Task: estimate the BEEF-vdW on rescaled rev-vdW-DF2 geometries result for H/PtSi(011) with Si termination, H present as an atomic layer (cell axes b < a < c, 10.1 H per square nanometre) (remark: the same calculation in rev-vdW-DF2 missed its lab check on pure metals; metastable, as a structure with two adatoms bonded lies lower).
Answer: mean adsorption energy per H atom (H taken from gaseous ½ H2, negative if exothermic) -0.18 eV